DFT results

- Ga$_{4}$Pb$_{3}$MgO$_{10}$ (space group #1): PBEsol elastic Debye temperature 287.1 K
- Ir$_{4}$P$_{4}$TeSe$_{3}$ (space group #146): PBEsol elastic Debye temperature 427.9 K